Simulation summary

orthorhombic AlGaNiRu in No. 47, neutral missing Ga atom (v_Ga), 32-atom supercell, referenced to the pure elements | hybrid DFT (HSE06) (remark: doubtful: it includes the strain energy of another functional's geometry) | E_form: 2.5 eV
tetragonal WTa3HfC5 in No. 107 | PET-OMat-S (machine-learned potential) | C44: 140.8 GPa | isotropic Poisson ratio (VRH): 0.251 | longitudinal sound speed in the polycrystalline material: 6.191 km/s | polycrystalline shear wave velocity: 3.571 km/s | Debye characteristic temperature from elastic data: 526.0 K
CdCN2 in R-3m, Pb substituting for Cd, 1 in 13 | PET-OMat-S (machine-learned potential) | substitution energy E_sub: 0.3 eV
hexagonal SnCr6NbGe5 in No. 187 | MACE-MPA-0 (machine-learned potential) | bulk modulus K: 149 GPa
Ca3Mg2Ga4 in C2/m | DFT (r2SCAN) | near-Fermi-level density of states (DOS, window half-width ≈ 0.4 eV): 0.445 states/eV per atom
orthorhombic bismuth(III) fluoride, neutral missing F atom (v_F) (3-fold site), 32-atom supercell | r²SCAN+D3(BJ)-ATM (remark: doubtful: it relaxed to a cell whose proportions differ from the given one's by over 8%) | theoretical max. energy gap near E_F: 2.967 eV | theoretical HOMO-LUMO gap: 0.855 eV
PtBiSe in P213 | HISS | near-Fermi-level density of states (DOS, window half-width ≈ 0.4 eV): 0.348 states/eV per atom
Co3Pt4Ni2, (100) film, about 8 Å thick (on the ordered crystal's own axes), with Cu for the outermost Pt | DFT-PBEsol | total magnetic moment per atom: 0.9 Bohr magnetons per atom
CsCl-type ruthenium monosilicide in No. 221, Sb on the Ru site (Sb_Ru), 1 out of 16 | DFT-PBEsol (remark: doubtful: two programs disagree under PBEsol) | substitution energy E_sub: 6.3 eV
monoclinic Al2Sr3As4 in No. 15 | PET-OMAD-S+D3(BJ) (machine-learned potential) | enthalpy of formation: -1.0 eV per atom
rhombohedral Sn3TiS8 in No. 166, neutral Ti self-interstitial (Ti_i), 24-atom supercell, referenced to the pure elements | DFT-PBEsol (remark: doubtful: a label or description may not fit the structure that was computed) | E_form: -3.6 eV
TaNbSe8 in P422, S substituting for Se, 6.25% S | DFT (LDA) (remark: doubtful: the cells may differ in a second way, such as a distortion that only some of them made, so their differences needn't come from the stated change) | near-Fermi-level density of states (DOS, window half-width ≈ 0.4 eV): 0.266 states/eV per atom